Simulation summary

We ran r2SCAN meta-GGA on Ca2Lu2Sn2O (calcium lutetium tin oxide) (I4/mmm) and found that its 5d orbital population per Lu atom (occupied states) is 1.9, its barycentre of the filled part of the Lu 5d band referenced to the Fermi energy is -3.40 eV, its 4f orbital population per Lu atom (occupied states) is 14, its barycentre of the filled part of the Lu 4f band referenced to the Fermi energy is -5.44 eV, its 5s orbital population per Sn atom (occupied states) is 1.5 and its barycentre of the filled part of the Sn 5s band referenced to the Fermi energy is -7.37 eV.
When SnICl (Pnma) is calculated with r2SCAN+rVV10, the 5s orbital population per Sn atom (occupied states) is 1.9, the tin 5s band centre (filled states only, valence band top at zero) is -4.94 eV, the 5p orbital population per Sn atom (occupied states) is 1.5, the 5p orbital population per I atom (occupied states) is 5.2, the iodine 5p band centre (filled states only, valence band top at zero) is -1.48 eV and the 3p orbital population per Cl atom (occupied states) is 5.4.
We ran r2SCAN meta-GGA on Zr2CoRhSb2 (zirconium cobalt rhodium antimonide) (Pm) and found that its 5s orbital population per Sb atom (occupied states) is 1.5, its antimony 5s band centre (filled states only, valence band top at zero) is -9.95 eV, its 5p orbital population per Sb atom (occupied states) is 3.6 and its antimony 5p band centre (filled states only, valence band top at zero) is -3.35 eV.
When the Mg-Rh-Pt compound Mg6Rh5Pt (Immm) is calculated with r2SCAN meta-GGA, the 4d orbital population per Rh atom (occupied states) is 8.9, the barycentre of the filled part of the Rh 4d band referenced to the Fermi energy is -1.74 eV, the 5d orbital population per Pt atom (occupied states) is 9.4 and the barycentre of the filled part of the Pt 5d band referenced to the Fermi energy is -3.11 eV.
We ran r2SCAN+rVV10 on Cr4VTe8 (chromium vanadium telluride) (P-3m1) and found that its 3d orbital population per Cr atom (occupied states) is 4.9, its barycentre of the filled part of the Cr 3d band referenced to the Fermi energy is -2.09 eV, its 3d orbital population per V atom (occupied states) is 3.8, its barycentre of the filled part of the V 3d band referenced to the Fermi energy is -1.49 eV, its 5s orbital population per Te atom (occupied states) is 1.8 and its barycentre of the filled part of the Te 5s band referenced to the Fermi energy is -11.13 eV.
We ran r2SCAN+rVV10 on C8H2Cu2N12O (C2/c) and found that its 3d orbital population per Cu atom (occupied states) is 9.2, its copper 3d band centre (filled states only, valence band top at zero) is -2.62 eV, its 2p orbital population per C atom (occupied states) is 1.8, its carbon 2p band centre (filled states only, valence band top at zero) is -4.82 eV, its 2p orbital population per O atom (occupied states) is 5.0 and its oxygen 2p band centre (filled states only, valence band top at zero) is -4.95 eV.
We ran r2SCAN meta-GGA on the Ta-Fe-Pd compound TaFe4Pd (F-43m) and found that its 5d orbital population per Ta atom (occupied states) is 4.1, its barycentre of the filled part of the Ta 5d band referenced to the Fermi energy is -2.68 eV, its 3d orbital population per Fe atom (occupied states) is 6.8, its barycentre of the filled part of the Fe 3d band referenced to the Fermi energy is -2.64 eV, its 4d orbital population per Pd atom (occupied states) is 9.2 and its barycentre of the filled part of the Pd 4d band referenced to the Fermi energy is -3.57 eV.
When VFeRh2 (I4/mmm) is calculated with r2SCAN meta-GGA, the 3d orbital population per V atom (occupied states) is 3.8, the barycentre of the filled part of the V 3d band referenced to the Fermi energy is -2.10 eV, the 3d orbital population per Fe atom (occupied states) is 6.5, the barycentre of the filled part of the Fe 3d band referenced to the Fermi energy is -3.40 eV, the 4d orbital population per Rh atom (occupied states) is 8.3 and the barycentre of the filled part of the Rh 4d band referenced to the Fermi energy is -3.03 eV.
We ran r2SCAN meta-GGA on the Y-Pd-Sn compound YPdSn (Pnma) and found that its 4d orbital population per Y atom (occupied states) is 2.0, its barycentre of the filled part of the Y 4d band referenced to the Fermi energy is -2.28 eV, its 4d orbital population per Pd atom (occupied states) is 9.3, its barycentre of the filled part of the Pd 4d band referenced to the Fermi energy is -3.34 eV, its 5s orbital population per Sn atom (occupied states) is 1.3 and its barycentre of the filled part of the Sn 5s band referenced to the Fermi energy is -7.82 eV.
When MgCuP (magnesium copper phosphide) (Pnma) is calculated with r2SCAN meta-GGA, the 3d orbital population per Cu atom (occupied states) is 9.8, the copper 3d band centre (filled states only, valence band top at zero) is -3.73 eV, the 3p orbital population per P atom (occupied states) is 4.8 and the phosphorus 3p band centre (filled states only, valence band top at zero) is -4.16 eV.
When Bi2Ti4O11 (C2/c) is calculated with r2SCAN meta-GGA, the 2p orbital population per O atom (occupied states) is 4.9 and the oxygen 2p band centre (filled states only, valence band top at zero) is -2.53 eV.
When Rb2AgPdF6 (rubidium silver palladium fluoride) (Fm-3m) is calculated with r2SCAN meta-GGA, the 2p orbital population per F atom (occupied states) is 5.7 and the barycentre of the filled part of the F 2p band referenced to the Fermi energy is -4.52 eV.